Calculated properties

Compound; System; Theory; Remark; Result
amorphous Al2O3 surface with an OH density of 7.2 nm⁻²; reaction O-H* + Ru(dmpd)2 → O-Ru(dmpd)* + Hdmpd (Ru(dmpd)2 = bis(2,4-dimethylpentadienyl)ruthenium), A = 2.22 nm² per cell; HSE06-D3(BJ)//r²SCAN+rVV10; "r2SCAN+rVV10 missed its lab check on barriers; a lower path may exist; one patch of a glass that a learned potential made; the saddle may be that of another motion; the slab has a lower form"; "activation barrier (from the adsorbed state) 1.44 eV; transition-state energy (relative to the separated reactants) 0.15 eV"
amorphous SiO2 surface with an OH density of 4.1 nm⁻²; "Mo(CO)6 adsorbed on a full inhibitor layer of (dimethylamino)dimethyl(octyl)silane (bound by SiMe2(nOct)(NMe2) + H* → SiC10H23* + C2H7N; 2.8 per nm²), at a gas pressure of 10 Pa, in a 1.45 nm² simulation cell"; transition-state theory on rev-vdW-DF2//r²SCAN+rVV10; "not checked against measurements; one patch of a glass that a learned potential made; the slab has a lower form; with estimated vibrations"; log10 of the equilibrium fractional coverage by the intact molecule, ignoring reactions (250 °C) -7.0
W(110), with half a layer of O in threefold hollows (2×1); "reaction [C2H6N]* + HfCl4 → Cl* + [C2H6N]HfCl3* at a full inhibitor layer of (dimethylamino)trimethylsilane (bound by SiMe3(NMe2) → SiC3H9* + C2H6N*; 1.2 per nm²), 1.70 nm² cell"; r²SCAN+rVV10; "an unconfirmed saddle; other bonds change too"; "Bader charge of the reacting W atom at the transition state 0.58 e; Bader charge of the reacting N atom at the transition state -1.15 e; Bader charge of the reacting Hf atom at the transition state 2.49 e; Bader charge of the reacting Cl atom at the transition state -0.64 e"
chlorinated monoclinic HfO2(-111) slab with a terminal Cl density of 2.3 nm⁻² and a bridging Cl density of 6.9 nm⁻²; reaction Cl* + Hf(MeCp)2Me(OMe) → OMe* + Hf(MeCp)2MeCl (Hf(MeCp)2Me(OMe) = methoxo(methyl)bis(methylcyclopentadienyl)hafnium), A = 1.31 nm² per cell; HSE06-D3(BJ)//r²SCAN+rVV10; "not checked against measurements; includes the strain of a crowded layer"; "reaction energy (from the separated reactants to the adsorbed products) -1.14 eV; reaction energy (from the separated reactants to the separated products) -0.34 eV; desorption energy of the gaseous product 0.80 eV"
clean (111) surface of iridium; "bis(ethylcyclopentadienyl)ruthenium adsorbed on a full inhibitor layer of (dimethylamino)trimethylsilane (bound by SiMe3(NMe2) → SiC5H14N* + ½ H2; 1.9 per nm²), at a gas pressure of 10 Pa, in a 1.59 nm² simulation cell"; transition-state theory on rev-vdW-DF2//r²SCAN+rVV10; "not checked against measurements; with estimated vibrations"; log10 of the equilibrium fractional coverage by the intact molecule, ignoring reactions (250 °C) -7.9
disordered RuO2 layer on Ru(0001), with 3.8 OH per nm² (a model of ruthenium's native oxide); "reaction Ru(acac)3 → C15H20O6Ru* + H* (by C-H scission; Ru(acac)3 = tris(acetylacetonato)ruthenium), 1.57 nm² cell, gas at 10 Pa"; transition-state theory on rev-vdW-DF2//r²SCAN+rVV10; "this method missed its lab check on sticking probabilities; its electronic state is in doubt; one patch of a glass that a learned potential made; with estimated vibrations"; log10 of the rate constant of the reaction from the adsorbed state in s⁻¹ (250 °C) 2.3
clean (0001) surface of ruthenium; "reaction Ru(EtCp)2 → C14H17Ru* + H* (by C-H scission; Ru(EtCp)2 = bis(ethylcyclopentadienyl)ruthenium) at a full inhibitor layer of benzoic acid (bound by PhCOOH → C7H5O2* + ½ H2; 1.9 per nm²), at a gas pressure of 10 Pa, in a 1.57 nm² simulation cell"; transition-state theory on r²SCAN+rVV10; "not checked against measurements; assumes that the H is carried off; the inhibitors move aside, over an unknown barrier; with estimated vibrations"; "log10 of the net rate per site in s⁻¹, ignoring competing reactions (150 °C) -6.8; log10 of the net rate per site in s⁻¹, ignoring competing reactions (250 °C) -5.8; log10 of the net rate per site in s⁻¹, ignoring competing reactions (350 °C) -5.1"
bare Cu(100); "reaction [C4H9S]* + MoCl5 → Cl* + [C4H9S]MoCl4 at a full inhibitor layer of butanethiol (bound by BuSH → C4H9S* + ½ H2; 5.9 per nm²), 1.01 nm² cell"; optB88-vdW//r²SCAN+rVV10; "not checked against measurements; other bonds change too"; reaction energy (from the separated reactants to the separated products) 0.20 eV
wurtzite CoO(0001) with 5.7 bridging OH per nm² (a model of cobalt's native oxide); "reaction C4H12NSi* + H2 → C4H13NSi + H* at a full inhibitor layer of bis(dimethylamino)dimethylsilane (bound by SiMe2(NMe2)2 + H* → SiC4H12N* + C2H7N; 2.8 per nm²), 1.40 nm² cell"; r²SCAN+rVV10; -; length of the new H-O bond in the product 0.96 Å
clean (111) surface of platinum; "H2O adsorbed on a full inhibitor layer of pyridine (bound by pyridine → C5H4N* + ½ H2; 4.2 per nm²), A = 1.67 nm² per cell"; optB88-vdW//r²SCAN+rVV10; r2SCAN+rVV10 missed its lab check on layers' densities and losses; molecular adsorption energy (negative if bound) -0.29 eV
model native oxide of Mo: a-MoO3, 4.1 OH nm⁻²; "reaction [C4H9O3P]H* + Ru(EtCp)2 → [C4H9O3P]Ru(EtCp)* + EtCpH (Ru(EtCp)2 = bis(ethylcyclopentadienyl)ruthenium) at a full inhibitor layer of butylphosphonic acid (bound by BuPO3H2 + OH* → PC4H10O3* + H2O; 3.4 per nm²), A = 1.46 nm² per cell"; r²SCAN+rVV10; "not checked against measurements; a structure isn't fully relaxed; may be too low, as electrons probably enter the slab's coarsely sampled conduction band; one patch of a glass that a learned potential made"; reaction energy (from the separated reactants to the adsorbed products) 0.69 eV
clean (0001) surface of cobalt; "reaction Mo(PhEt)2 → C16H19Mo* + H* (by C-H scission; Mo(PhEt)2 = bis(ethylbenzene)molybdenum), A = 1.47 nm² per cell"; optB88-vdW//r²SCAN+rVV10; "not checked against measurements; a structure isn't fully relaxed"; reaction energy (from the separated reactants to the adsorbed products, with the surface annealed) -2.01 eV
adsorbate-free (010) face of NiSi (Miller indices referred to the Pnma cell with b shortest); "MoO2Cl2 adsorbed on a full inhibitor layer of butanethiol (bound by BuSH → C4H9S* + H*; 4.4 per nm²), less one molecule per cell,, A = 1.13 nm² per cell"; transition-state theory on rev-vdW-DF2//r²SCAN+rVV10; "not checked against measurements; it binds more strongly between the inhibitors; the reference layer relaxed to a lower form; the slab has a lower form; with estimated vibrations"; log10 of the rate constant of molecular desorption in s⁻¹ (250 °C) 12.2
Cu2O(100) with 5.6 bridging OH per nm² (a model of copper's native oxide), carrying the product of O-H* + Mo(NtBu)2(NMe2)2 → O-Mo(NtBu)2(NMe2)* + HNMe2; reaction Mo(NtBu)2(NMe2)* + H2 → MoH(NtBu)(NHtBu)(NMe2)*, 1.43 nm² cell; r²SCAN+rVV10; "not checked against measurements; a higher saddle may lie on the way"; "activation barrier (from the adsorbed state) 0.75 eV; transition-state energy (relative to the separated reactants) 0.65 eV"
bare TiN(100) slab; reaction Co(CO)3(NO) → Co(CO)3* + NO*, A = 1.16 nm² per cell; RPBE//r²SCAN+rVV10; "r2SCAN+rVV10 missed its lab check on barriers; its electronic state is in doubt; the adsorbed molecule has a nearly broken bond; the saddle may be that of another motion"; activation barrier (from the adsorbed state) 0.92 eV
bare C54-TiSi2(001); reaction Ru(EtCp)(dmpd) → Ru(EtCp)* + dmpd* (Ru(EtCp)(dmpd) = (2,4-dimethylpentadienyl)(ethylcyclopentadienyl)ruthenium), 1.57 nm² cell, gas at 10 Pa; transition-state theory on rev-vdW-DF2//r²SCAN+rVV10; "this method missed its lab check on sticking probabilities; a higher saddle may lie on the way; its electronic state is in doubt; the adsorbed molecule has a nearly broken bond; the saddle may be that of another motion; the slab has a lower form"; "Arrhenius activation energy of the reaction from the adsorbed state (250 °C) 0.70 eV; log10 of the rate constant of the reaction from the adsorbed state in s⁻¹ (250 °C) 7.9"